Calculated properties

When ε-dititanium nitride (space group No. 136) is calculated with DFT (r2SCAN), the vib. free energy (50 K) is 67 meV per atom, the vib. free energy (100 K) is 66 meV per atom, the vib. free energy (200 K) is 59 meV per atom, the vib. free energy (298 K) is 45 meV per atom, the vib. free energy (600 K) is -34 meV per atom and the vib. free energy (1000 K) is -195 meV per atom.

When AgAuCl₄ (silver tetrachloroaurate) (space group No. 15) is calculated with r2SCAN+rVV10, the vib. free energy (50 K) is 27 meV per atom, the vib. free energy (100 K) is 20 meV per atom, the vib. free energy (200 K) is -7 meV per atom, the vib. free energy (298 K) is -44 meV per atom, the vib. free energy (600 K) is -200 meV per atom and the vib. free energy (1000 K) is -467 meV per atom.

When Er₂O₂Se (erbium oxyselenide) (space group No. 164) is calculated with DFT (r2SCAN), the vib. free energy (50 K) is 47 meV per atom, the vib. free energy (100 K) is 44 meV per atom, the vib. free energy (200 K) is 30 meV per atom, the vib. free energy (298 K) is 7 meV per atom, the vib. free energy (600 K) is -104 meV per atom and the vib. free energy (1000 K) is -308 meV per atom.

When GeV4Te4S4 (space group F-43m) is calculated with DFT (r2SCAN), the vib. free energy (50 K) is 35 meV per atom, the vib. free energy (100 K) is 32 meV per atom, the vib. free energy (200 K) is 14 meV per atom, the vib. free energy (298 K) is -14 meV per atom, the vib. free energy (600 K) is -143 meV per atom and the vib. free energy (1000 K) is -371 meV per atom.

When GaZrMoO₆ (space group No. 102) is calculated with r2SCAN+U, the vib. free energy (50 K) is 69 meV per atom, the vib. free energy (100 K) is 67 meV per atom, the vib. free energy (200 K) is 60 meV per atom, the vib. free energy (298 K) is 44 meV per atom, the vib. free energy (600 K) is -37 meV per atom and the vib. free energy (1000 K) is -201 meV per atom.

We ran DFT (r2SCAN) on HgCrO₄ (mercury(II) chromate) (space group No. 63) and found that its vib. free energy (50 K) is 66 meV per atom, its vib. free energy (100 K) is 62 meV per atom, its vib. free energy (200 K) is 47 meV per atom, its vib. free energy (298 K) is 24 meV per atom, its vib. free energy (600 K) is -83 meV per atom and its vib. free energy (1000 K) is -278 meV per atom.

We ran r2SCAN+U on MnFeF₅·2H₂O (space group No. 74) and found that its vib. free energy (50 K) is 133 meV per atom, its vib. free energy (100 K) is 131 meV per atom, its vib. free energy (200 K) is 121 meV per atom, its vib. free energy (298 K) is 104 meV per atom, its vib. free energy (600 K) is 21 meV per atom and its vib. free energy (1000 K) is -139 meV per atom.

We ran DFT (r2SCAN) on KNaLaTaO5 (space group P4/nmm) and found that its vib. free energy (50 K) is 55 meV per atom, its vib. free energy (100 K) is 53 meV per atom, its vib. free energy (200 K) is 40 meV per atom, its vib. free energy (298 K) is 18 meV per atom, its vib. free energy (600 K) is -85 meV per atom and its vib. free energy (1000 K) is -279 meV per atom.

When BiMoO₄F (space group No. 12) is calculated with DFT (r2SCAN), the vib. free energy (50 K) is 59 meV per atom, the vib. free energy (100 K) is 55 meV per atom, the vib. free energy (200 K) is 39 meV per atom, the vib. free energy (298 K) is 14 meV per atom, the vib. free energy (600 K) is -98 meV per atom and the vib. free energy (1000 K) is -303 meV per atom.

When alpha-Co2P2O7 (space group P21/c) is calculated with r2SCAN+U, the vib. free energy (50 K) is 90 meV per atom, the vib. free energy (100 K) is 89 meV per atom, the vib. free energy (200 K) is 82 meV per atom, the vib. free energy (298 K) is 68 meV per atom, the vib. free energy (600 K) is -5 meV per atom and the vib. free energy (1000 K) is -154 meV per atom.

When Rb₄SiTe₄ (space group No. 137) is calculated with r2SCAN+rVV10, the vib. free energy (50 K) is 16 meV per atom, the vib. free energy (100 K) is 6 meV per atom, the vib. free energy (200 K) is -28 meV per atom, the vib. free energy (298 K) is -75 meV per atom, the vib. free energy (600 K) is -261 meV per atom and the vib. free energy (1000 K) is -567 meV per atom.

We ran DFT (r2SCAN) on La7Pd3 (space group P63mc) and found that its vib. free energy (50 K) is 12 meV per atom, its vib. free energy (100 K) is 2 meV per atom, its vib. free energy (200 K) is -34 meV per atom, its vib. free energy (298 K) is -83 meV per atom, its vib. free energy (600 K) is -275 meV per atom and its vib. free energy (1000 K) is -591 meV per atom.

We ran r2SCAN+U on Cs₂KCoF₆ (space group No. 71) and found that its vib. free energy (50 K) is 36 meV per atom, its vib. free energy (100 K) is 31 meV per atom, its vib. free energy (200 K) is 11 meV per atom, its vib. free energy (298 K) is -19 meV per atom, its vib. free energy (600 K) is -153 meV per atom and its vib. free energy (1000 K) is -389 meV per atom.

We ran DFT (r2SCAN) on Mg₂CdO₃ (space group No. 9) and found that its vib. free energy (50 K) is 66 meV per atom, its vib. free energy (100 K) is 64 meV per atom, its vib. free energy (200 K) is 55 meV per atom, its vib. free energy (298 K) is 39 meV per atom, its vib. free energy (600 K) is -46 meV per atom and its vib. free energy (1000 K) is -216 meV per atom.

When Gd₂CuO₄ (gadolinium copper oxide) (space group No. 64) is calculated with DFT (r2SCAN), the vib. free energy (50 K) is 54 meV per atom, the vib. free energy (100 K) is 52 meV per atom, the vib. free energy (200 K) is 41 meV per atom, the vib. free energy (298 K) is 21 meV per atom, the vib. free energy (600 K) is -78 meV per atom and the vib. free energy (1000 K) is -266 meV per atom.

When Sr2MgBi2 (space group Cmc21) is calculated with r2SCAN+rVV10, the vib. free energy (50 K) is 19 meV per atom, the vib. free energy (100 K) is 11 meV per atom, the vib. free energy (200 K) is -19 meV per atom, the vib. free energy (298 K) is -61 meV per atom, the vib. free energy (600 K) is -233 meV per atom and the vib. free energy (1000 K) is -520 meV per atom.

When HfGeS₃ (space group No. 62) is calculated with r2SCAN+rVV10, the vib. free energy (50 K) is 37 meV per atom, the vib. free energy (100 K) is 33 meV per atom, the vib. free energy (200 K) is 15 meV per atom, the vib. free energy (298 K) is -13 meV per atom, the vib. free energy (600 K) is -141 meV per atom and the vib. free energy (1000 K) is -369 meV per atom.

When Li₂CoSiO₄ (lithium cobalt orthosilicate) (space group No. 33) is calculated with r2SCAN+U, the vib. free energy (50 K) is 84 meV per atom, the vib. free energy (100 K) is 83 meV per atom, the vib. free energy (200 K) is 77 meV per atom, the vib. free energy (298 K) is 65 meV per atom, the vib. free energy (600 K) is -4 meV per atom and the vib. free energy (1000 K) is -149 meV per atom.

We ran r2SCAN+U on Ba₂NiRuO₆ (space group No. 166) and found that its vib. free energy (50 K) is 53 meV per atom, its vib. free energy (100 K) is 50 meV per atom, its vib. free energy (200 K) is 38 meV per atom, its vib. free energy (298 K) is 16 meV per atom, its vib. free energy (600 K) is -88 meV per atom and its vib. free energy (1000 K) is -283 meV per atom.

When ordered Hg₀.₅Zn₀.₅S (space group No. 115) is calculated with DFT (r2SCAN), the vib. free energy (50 K) is 32 meV per atom, the vib. free energy (100 K) is 26 meV per atom, the vib. free energy (200 K) is 3 meV per atom, the vib. free energy (298 K) is -30 meV per atom, the vib. free energy (600 K) is -173 meV per atom and the vib. free energy (1000 K) is -423 meV per atom.

When ordered MgTe₀.₂Se₀.₈ (space group No. 156) is calculated with r2SCAN+rVV10, the vib. free energy (50 K) is 33 meV per atom, the vib. free energy (100 K) is 29 meV per atom, the vib. free energy (200 K) is 9 meV per atom, the vib. free energy (298 K) is -21 meV per atom, the vib. free energy (600 K) is -155 meV per atom and the vib. free energy (1000 K) is -392 meV per atom.

When BaHf₄(PO₄)₆ (space group No. 148) is calculated with DFT (r2SCAN), the vib. free energy (50 K) is 89 meV per atom, the vib. free energy (100 K) is 88 meV per atom, the vib. free energy (200 K) is 78 meV per atom, the vib. free energy (298 K) is 63 meV per atom, the vib. free energy (600 K) is -17 meV per atom and the vib. free energy (1000 K) is -174 meV per atom.

When morinite (NaCa₂Al₂(PO₄)₂(OH)F₄·2H₂O) is calculated with DFT (r2SCAN), the vib. free energy (50 K) is 125 meV per atom, the vib. free energy (100 K) is 124 meV per atom, the vib. free energy (200 K) is 118 meV per atom, the vib. free energy (298 K) is 107 meV per atom, the vib. free energy (600 K) is 42 meV per atom and the vib. free energy (1000 K) is -92 meV per atom.

When NaGdGeO₄ (space group No. 62) is calculated with DFT (r2SCAN), the vib. free energy (50 K) is 62 meV per atom, the vib. free energy (100 K) is 61 meV per atom, the vib. free energy (200 K) is 50 meV per atom, the vib. free energy (298 K) is 31 meV per atom, the vib. free energy (600 K) is -63 meV per atom and the vib. free energy (1000 K) is -243 meV per atom.

When monoclinic aluminum orthoniobate is calculated with DFT (r2SCAN), the vib. free energy (50 K) is 81 meV per atom, the vib. free energy (100 K) is 80 meV per atom, the vib. free energy (200 K) is 74 meV per atom, the vib. free energy (298 K) is 62 meV per atom, the vib. free energy (600 K) is -8 meV per atom and the vib. free energy (1000 K) is -154 meV per atom.

We ran r2SCAN+U on Sr2VO4 (space group P21/c) and found that its vib. free energy (50 K) is 56 meV per atom, its vib. free energy (100 K) is 53 meV per atom, its vib. free energy (200 K) is 40 meV per atom, its vib. free energy (298 K) is 19 meV per atom, its vib. free energy (600 K) is -84 meV per atom and its vib. free energy (1000 K) is -278 meV per atom.

When CaZn₁₁ (space group No. 141) is calculated with DFT (r2SCAN), the vib. free energy (50 K) is 25 meV per atom, the vib. free energy (100 K) is 21 meV per atom, the vib. free energy (200 K) is -1 meV per atom, the vib. free energy (298 K) is -34 meV per atom, the vib. free energy (600 K) is -179 meV per atom and the vib. free energy (1000 K) is -432 meV per atom.

We ran DFT (r2SCAN) on Sr₃Al₂Ge₂ (space group No. 71) and found that its vib. free energy (50 K) is 27 meV per atom, its vib. free energy (100 K) is 22 meV per atom, its vib. free energy (200 K) is 0.0 meV per atom, its vib. free energy (298 K) is -33 meV per atom, its vib. free energy (600 K) is -178 meV per atom and its vib. free energy (1000 K) is -430 meV per atom.

We ran DFT (r2SCAN) on Ba₂Mn₃As₂O₂ (space group No. 139) and found that its vib. free energy (50 K) is 33 meV per atom, its vib. free energy (100 K) is 29 meV per atom, its vib. free energy (200 K) is 11 meV per atom, its vib. free energy (298 K) is -18 meV per atom, its vib. free energy (600 K) is -150 meV per atom and its vib. free energy (1000 K) is -383 meV per atom.

When Cd₂OTe (space group No. 122) is calculated with DFT (r2SCAN), the vib. free energy (50 K) is 30 meV per atom, the vib. free energy (100 K) is 24 meV per atom, the vib. free energy (200 K) is -1 meV per atom, the vib. free energy (298 K) is -36 meV per atom, the vib. free energy (600 K) is -186 meV per atom and the vib. free energy (1000 K) is -444 meV per atom.

We ran DFT (r2SCAN) on SrCu₂O₄ (space group No. 88) and found that its vib. free energy (50 K) is 66 meV per atom, its vib. free energy (100 K) is 65 meV per atom, its vib. free energy (200 K) is 56 meV per atom, its vib. free energy (298 K) is 39 meV per atom, its vib. free energy (600 K) is -46 meV per atom and its vib. free energy (1000 K) is -216 meV per atom.

When SrZnSb (space group No. 12) is calculated with r2SCAN+rVV10, the vib. free energy (50 K) is 20 meV per atom, the vib. free energy (100 K) is 14 meV per atom, the vib. free energy (200 K) is -13 meV per atom, the vib. free energy (298 K) is -52 meV per atom, the vib. free energy (600 K) is -214 meV per atom and the vib. free energy (1000 K) is -489 meV per atom.